Calculated properties

Calculations on the reaction Ru(EtCp)2 → C14H17Ru* + H* (by C-H scission; Ru(EtCp)2 = bis(ethylcyclopentadienyl)ruthenium) at a full inhibitor layer of (dimethylamino)trimethylsilane (bound by SiMe3(NMe2) → SiC5H14N* + ½ H2; 1.9 per nm²) on bare Ir(111) surface (1.59 nm² supercell) with r²SCAN+rVV10 yield a Bader charge of the reacting Ir atom at the transition state of 0.03 e, a Bader charge of the reacting C atom at the transition state of -0.10 e and a Bader charge of the reacting H atom at the transition state of 0.06 e.